DFT results

r²SCAN run on vanadium dioxide(R) finished: density of states at the Fermi level = 0.422 states/eV per atom, spin polarisation near the Fermi level = 100 %, largest spin moment on one atom = 0.888 μB, energy relative to the I4/m structure = -59.17 meV/atom